Simulation summary

Compound & Space group & Case & Functional & Remark & Result \\
\hline
TiMo3Te8 & Cm & neutral V_Te (site 2 of 4), 24 atoms per supercell, pure elements as reference & r2SCAN+rVV10 & - & formation energy 3.21 eV \\
SrCaMg4Ag8 & P4/mmm & - & r2SCAN & - & density of states within about 0.4 eV of the Fermi level 0.349 states/eV per atom; energy of mixing from CaMg2Ag4 and SrMg2Ag4 in the I4/mmm structure 1.632 meV/atom \\
Ba2Bi2Se5 & P-3m1 & Te_Se (next to 3 Bi), 1 in every 20 substituted & LDA & doubtful: it includes the strain energy of another functional's geometry & substitution energy 0.15 eV \\
SrLaTeSe (11-20) & R3m & 8.8 Å thick film & HSE06 & - & work function 2.48 eV \\
ScAgZn2 (110) & Fm-3m & 13.5 Å thick film & HSE12s & - & calculated band gap 0.00 eV \\
Al4CO4 & Cmc21 & Nb_Al (site 3 of 3), 12.5% Nb doping & PBEsol & - & net spin moment of the cell 2 μB \\
CoCu2Al (11-20) & R3m & 7.8 Å thick film & HSE06 & doubtful: it includes the strain energy of another functional's geometry & surface energy 1.41 J/m2 \\
CoCuIn3 & P3m1 & Al substituting for In (next to 3 Co and 3 Cu), 1 in 18 & PET-OMat-S (machine-learned potential) & - & substitution energy -0.60 eV \\